Q: What does r2SCAN with HSE06 band edges give for a Ga electrode on amorphous HfO2 (remark: a learned potential made the glass; doubtful)?
A: The p-type barrier height is 3.98 eV.

Q: What does r2SCAN+rVV10 with HSE06 band edges give for AlGaN2(100) (Pmc21) [wurtzite (11-20)]/Ag2O3(010) (Fdd2)?
A: The VBO (AlGaN2 − Ag2O3) is -0.595 eV and the CBO (AlGaN2 − Ag2O3) is 2.09 eV.

Q: What does r2SCAN+rVV10 give for Fm-3m Pd(111) on Fdd2 PdF4(100) (remark: this method failed a lab check: work of separation)?
A: The interfacial work of separation is 2.20 J m-2.

Q: What does r2SCAN+rVV10 give for R3m InGaZnO4(11-20) on P3221 SiO2(10-10)?
A: The minimum atom–atom distance between film and substrate is 1.61 Å and the interfacial dipole is -3.64 eV.